- the reaction O2* → 2 O* on Rh(111) precovered with 1.3 hfac per nm², 1.57 nm² cell, hfac: hexafluoroacetylacetonate: r2SCAN+rVV10//rev-vdW-DF2 (remark: the same calculation in rev-vdW-DF2 missed its lab check on clean surfaces' barriers; the slab's lower magnetic state isn't used; the clean surface's cell may differ in width) energy of the transition state less that on the clean surface, both relative to the gas 0.06 eV
- monoclinic HfO2 (-111) surface after fluorination (18.3 × 10¹⁴ F atoms/cm²), surface Hf atom (bonded to 5 F and 2 O, and to N of the adsorbate; 1.1 Å below the adsorbate-free surface's top heavy atom) beside intact adsorbed Zr(NMe2)4, adsorbed at an areal density of 0.76/nm²: r2SCAN on r2SCAN+rVV10 geometries (remark: the surface is metastable, as it has a lower form; a bond of the surface opens) Bader charge of Hf (ground state) 2.72 e, Bader charge of Hf (with the core hole, counting its charge) 2.84 e
- amorphous In-Ga-Zn oxide (In:Ga:Zn = 10:1:1), O atom (bonded to 3 In and 1 Zn; to 4 In without the defect; 3.05 Å from the defect) at an O vacancy holding one H (charge -1; as H on metal; the missing O was bonded to 4 In; nearest metals In at 2.0 Å, In at 2.4 Å, Zn at 2.6 Å, In at 2.8 Å and In at 2.8 Å): LAK on r2SCAN geometries (remark: such values missed their lab check; a learned potential made the glass; it may ionize in a larger cell; metals trap two of the electrons, and in HSE06 such forms are almost never as stable as charge +1; includes a lasting rearrangement of the glass) quadrupole coupling C_Q of ¹⁷O 3.50 MHz
- α-cristobalite SiO2(101) surface with 4.9 single silanol groups per nm², O atom (in C4H10O2Sb; bonded to C and Sb; accepting an H bond from O) of the adsorbed product of the step O-H* + Sb(OEt)3 → O-Sb(OEt)2* + EtOH, adsorbed at an areal density of 0.61/nm²: r2SCAN on r2SCAN+rVV10 geometries (remark: the product may have lower forms) Bader charge of O (ground state) -1.19 e
- NH2(ad) on a Ru(10-15) slab preloaded with 1.8 C5H4Et groups per nm², surface cell area 1.69 nm²: optB88-vdW//rev-vdW-DF2 (remark: the same calculation in rev-vdW-DF2 missed its lab check on clean surfaces) formation energy (against NH3(g) and H2(g)) -1.11 eV
- 2-atom Ni nucleus on H-terminated Si(111) (1 H per top Si), minimum-energy geometry found, adsorbate–surface reaction allowed: HSE06+D3(BJ)//r2SCAN+rVV10 (remark: the same calculation in r2SCAN+rVV10 missed its lab check; an atom lies within the surface; the lowest form lies wholly beneath the top layer; it reacts with the surface, and a lower structure may well be missing) binding energy per atom against free atoms (positive if bound) 3.19 eV
- hydroxylated (1-102)-oriented α-Al2O3 slab with 4.1 singly coordinated and 4.1 bridging OH groups per nm², surface Al atom (bonded to 5 O, and to Cl of the adsorbate; 1.6 Å below the adsorbate-free surface's top heavy atom) beside reacted SiCl4 (split into Cl3Si (on O) and Cl (on Al)), adsorbed at an areal density of 0.82/nm²: r2SCAN+rVV10 (remark: other products may be lower) shortest bond length Al-O 1.79 Å, longest bond length Al-O 2.01 Å, bond length Al-Cl (to the adsorbate) 2.34 Å
- amorphous In-Ga-Zn-O (In:Ga:Zn = 3:2:1), O atom (bonded to 2 In and 1 Ga; 3.98 Å from the defect) at an O vacancy holding one H (charge +1; as H on metal; the missing O was bonded to 1 In, 2 Ga and 1 Zn; nearest metals Ga at 1.9 Å, In at 2.4 Å, Zn at 2.5 Å, Ga at 2.6 Å and Ga at 3.5 Å): r²SCAN (remark: such values missed their lab check; a learned potential made the glass) quadrupole coupling C_Q of ¹⁷O 5.91 MHz, field-gradient asymmetry η 0.48